Computed values

MS-B86bl gives the (11-20) surface of Mg2Zn3S2Te3 [R3m] (8.4 Å film) an ionization energy of 5.5 eV.
r2SCAN+rVV10 gives the (100) surface of Sr2CuCrO3S [P4/nmm] (7.7 Å film) an ionization energy of 3.5 eV.
HISS predicts that a neutral tellurium-on-platinum antisite (TePt) in a sheet of PtTeCl<sub>2</sub> (calculated in a cell of 32 atoms) has an ionization energy of 7.7 eV.
HSEsol predicts that a free-standing 2D crystal of InSiTe<sub>3</sub> has an ionization energy of 5.7 eV.
DFT-LDA gives Li<sub>3</sub>Tl<sub>2</sub>Br<sub>5</sub> (010) [C2/m, #12] (slab thickness = 6.3 Å) an ionization energy of 6.1 eV.
DFT (PBEsol) gives the (0 0 1) facet of MnCO₃ (manganous carbonate) [P2/c] (film 11.6 angstroms in thickness) (remark: not the ground state) an ionization energy of 5.1 eV.
mBEEF gives In<sub>3</sub>Ga<sub>2</sub>As<sub>5</sub> (100) [C2, #5] (slab thickness = 18.7 Å) an ionization energy of 4.8 eV.
rVV10 predicts that a free-standing 2D crystal of SnZnS<sub>2</sub> [Cm, #8] (layer count 1) (remark: doubtful) has an ionization energy of 6.1 eV.
DFT-LDA predicts that a free-standing 2D crystal of BiSbTe<sub>3</sub> [Pmn2<sub>1</sub>, #31] (layer count 1) has an ionization energy of 5.0 eV.
optB86b-vdW predicts that Sr<sub>2</sub>AgBi (110) [Fm-3m, #225] (slab thickness = 11.2 Å) has an ionization energy of 3.1 eV.
HSE06 hybrid DFT predicts that the (11-20) surface of NaAcPo2 [R-3m] (12.0 Å film) has an ionization energy of 4.5 eV.
r2SCAN+rVV10 gives NiTaO<sub>4</sub> (110) [I4<sub>1</sub>md, #109] (slab thickness = 9.3 Å) an ionization energy of 7.8 eV.
mTASK predicts that LuBiO<sub>2</sub> (11-20) [R-3m, #166] (slab thickness = 3.4 Å) has an ionization energy of 3.5 eV.
r2SCAN meta-GGA gives CsAuTe<sub>2</sub>Se (100) [C2/c, #15] (slab thickness = 9.7 Å) an ionization energy of 4.7 eV.
HSE06 hybrid DFT predicts that In<sub>5</sub>N<sub>2</sub>PAs<sub>2</sub> (11-20) [R3m, #160] (slab thickness = 7.9 Å) has an ionization energy of 5.5 eV.
r2SCAN meta-GGA gives MgHgZnTe<sub>3</sub> (010) [Cm, #8] (slab thickness = 8.9 Å) an ionization energy of 5.6 eV.
BEEF-vdW predicts that AlB<sub>3</sub>N<sub>4</sub> (11-20) [R3m, #160] (slab thickness = 5.4 Å) has an ionization energy of 5.7 eV.
DFT-LDA gives a free-standing 2D crystal of thallium(I) oxide (Tl<sub>2</sub>O) [R-3m, #166] (thickness of 4 layers) an ionization energy of 4.8 eV.
HSE06 hybrid DFT predicts that K<sub>2</sub>SrCd<sub>2</sub>O<sub>4</sub> (010) [C2/m, #12] (slab thickness = 3.7 Å) has an ionization energy of 3.9 eV.
DFT (PBEsol) gives the (001) surface of cadmium telluride (CdTe) [Pnma, #62] (slab thickness = 15.3 Å) an ionization energy of 5.2 eV. Measurements on CdTe (F-43m) find an ionisation energy of 5.8 eV.
DFT-LDA gives the (10-10) surface of AgAlSe2 [R-3m] (6.4 Å film) an ionization energy of 4.9 eV.
DFT-LDA gives LiSrAs (010) [Pnma, #62] (slab thickness = 11.2 Å) an ionization energy of 3.3 eV.
HSEsol gives the (11-20) surface of Cs2PbF6 [P-3m1] (9.6 Å film) an ionization energy of 9.5 eV.
HSE06+D3 predicts that a sheet of LaH2Cl [R-3m] (3 layers) has an ionization energy of 6.6 eV.